the aqueous cleavage of the Si-O bond of Si(OSiH3)(CH3)2-OSiH3 (a cluster model of a low-k organosilicate) by two HF, 3 further explicit waters, etchant at 1 mol/L, its parts already together, direct path with no adduct | ωB97M-V/SMD//B3LYP-D4 (remark: this method missed its lab check) | Gibbs free energy of activation ΔG‡ at 25 °C for the greatest climb from the reactants or any previously reached minimum 77.3 kJ mol⁻¹ | log10 of the per-bond transition state theory rate in s⁻¹ at 25 °C with 1 M preformed etchant complex -0.7
added argon atom in amorphous WSi2, averaged over the simulated samples | r²SCAN on a learned potential's geometries (remark: the chain of hops may not join up in DFT; a learned potential made the glass) | mean hop length along the easiest endless path 1.5 Å
the first transition state in the aqueous cleavage of the Ge-O bond of Ge(OH)3-OSiH3 (a cluster model of SiGe's oxide) by OH⁻, 1 further explicit water, etchant at 1 mol/L, associative path; at this point: Ge-O forms and 2 H transfers | B3LYP-D4/C-PCM | germanium–oxygen separation along the bond to the leaving group 1.809 Å | magnitude of the imaginary frequency ν‡ 144 cm-1 | interatomic distance r(Ge-O) for the developing bond 2.412 Å | angle between the incoming and leaving groups at the reaction center 175 degrees
OH-terminated α-cristobalite SiO2(101) with 4.9 OH nm⁻² as single silanols, reaction O-SiH2(NHtBu)* + NH2 → O-SiH(NHtBu)* + NH3 (hydrogen abstraction by a radical; following O-H* + SiH2(NHtBu)2 → O-SiH2(NHtBu)* + tBuNH2; the grafted Si is bonded to one O of the surface), lateral cell size 1.63 nm² | HSE06-D3(BJ)//r²SCAN+rVV10 with a CCSD(T) cluster correction (remark: not checked against measurements; no other adsorption site was searched) | adsorption energy E_ads of the reactant (negative = exothermic) -0.48 eV
fluorine interstitial defect in a-Ga-Zn-O, Ga/Zn = 1/1, mean across sites | HISS (remark: a learned potential made the glass; not checked against measurements; a lower hop is often missed; one hop doesn't show how mobile it is) | lowest F hopping barrier, q = -1 1.14 eV
amorphous gallium-zinc oxide (5:1 Ga:Zn), Ga atom (neighbours O at 1.87, 1.88, 1.91, 1.92 and 2.03 Å; nearest metal Ga at 2.81 Å), quenched sample no. 4, free of defects | r²SCAN ΔSCF (remark: not checked against measurements; a learned potential made the glass) | Ga 2p core-level binding energy shift relative to the Ga average in the defect-free film -0.28 eV
a-In–Ga–Zn–O with cation ratio In:Ga:Zn = 1:2:1, In atom (bonded to 6 O; 2.91 Å from the defect) at an O vacancy holding one H (charge +1; as H on metal; the missing O was bonded to 1 In and 2 Ga; nearest metals Ga at 1.6 Å, Ga at 2.8 Å, In at 2.8 Å, In at 2.9 Å and Zn at 3.2 Å) | LAK on r²SCAN geometries (remark: such values missed their lab check, which had only other elements; a learned potential made the glass) | ¹¹⁵In C_Q 219 MHz
polar orthorhombic HfO2 (space group 29) with cation-site Be at 3.12% and compensating O vacancies on 1.56% of the O sublattice, biaxially strained (-2%) (111) film, one Hf31BeO63 special quasi-random supercell, monodomain state, direction 1 the long axis and direction 3 the polar axis, with P measured from fluorite | DFT-r2SCAN (remark: not checked against measurements) | piezoelectric strain coefficient d33,f of a clamped thin film, normal to the film plane -2.58 pm/V
one O2 molecule on suspended monolayer h-BN containing a four-atom pore of one N and its three neighbours, edged by 6 atoms each terminated with one H | RPBE-D3(0) on r²SCAN+rVV10 geometries (remark: r2SCAN+rVV10 missed its lab check on the few such cases measured; partly strain, at r2SCAN+rVV10's lattice constant) | energy at the top of the permeation barrier, measured from the gas-phase level 0.96 eV | permeation barrier from the physisorbed state 1.08 eV
ZrSiO4 (zirconium silicate) [#141], P_Si-P_Si, charge +1, spin 1/2, about Cs symmetry, nucleus: Zr with 8 O at 2.18 to 2.37 Å, with the most spin | DFT-HSE06 (remark: hardly checked against measurements for such a metal; this charge is never the stable one; much of the isotropic part may be the PAW potential's error; the isotropic part is numerically unsure by about 3 MHz; the orbital term is left out, and may be large; the isotropic part lacks core polarization) | isotropic ⁹¹Zr HFCC 163 MHz
Zn4SeS3 [#215], C_S center, ordered alloy | DFT-HSE06 | highest thermodynamically stable charge state 3 e | lower limit of the stable charge states -2 e
amorphous Si2N2O with 1.7 NH2, 3.4 OH and 3.4 NH per nm², F atom (bonded to Hf; accepting an H bond from O; one of 2 alike) of intact adsorbed HfF4, coverage 0.85 per nm² | r²SCAN ΔSCF on r²SCAN+rVV10 geometries (remark: not checked against measurements; one small patch, and a learned potential made the glass; the surface is metastable, as it has a lower form) | F 1s binding energy shift relative to F bonded to Hf in gas-phase HfF4 -2.75 eV | initial-state contribution to the F 1s core-level shift relative to F bonded to Hf in gas-phase HfF4 -1.52 eV | electronic relaxation part of the fluorine 1s XPS shift, referenced to F attached to Hf in HfF4 vapour -1.23 eV
Si DB (three C back bonds) with the DB atom replaced by As near the interface of SiO2 on the (0001) and (000-1) faces of 4H-SiC, depth 0.8 Å in the 4H-SiC, SiO2 on Si-face (0001), interface 1 | HISS (remark: one site in one model; the same calculation in HSE06 missed its lab check) | trap energy E_T − E_V for the +1/0 transition, with E_V of 4H-SiC 0.69 eV
amorphous indium-gallium oxide (1:2 In:Ga), Ga atom (bonded to 4 O; 3.67 Å from the defect) at an O vacancy (charge +2; the missing O was bonded to 1 In and 2 Ga; nearest metals In at 2.1 Å, Ga at 2.2 Å, Ga at 2.4 Å, Ga at 3.0 Å and Ga at 3.7 Å) | DFT-r2SCAN (remark: not checked against measurements; a learned potential made the glass; includes a lasting rearrangement of the glass; without the cell's charged background, about 0.2 eV higher per unit of positive charge; with the core hole its sign may differ) | Ga 1s binding energy shift without final-state effects, relative to the Ga average in the defect-free film -0.31 eV | initial-state chemical shift of the Ga 1s XPS binding energy from the same atom's defect-free value -0.19 eV
Nb4N3 [#139], F_i center, additional low-energy F_i geometry, neighbours Nb ×6 and N ×5, nearest pristine-lattice Nb site at 1.90 Å | DFT-r2SCAN | lowest of the three local vibrational mode energies of F (host atoms fixed) 28 meV | intermediate ħω of the three localized F modes in a rigid host lattice 36 meV | highest of the three localised-mode energies of fluorine (frozen host) 37 meV
a single Os adatom on Ti(0001) | DFT-PBEsol (remark: the same calculation in r2SCAN+rVV10 missed its lab check on metal adatoms; the program warned about an electronic state) | adsorption energy relative to the free atom (negative = bound) -9.066 eV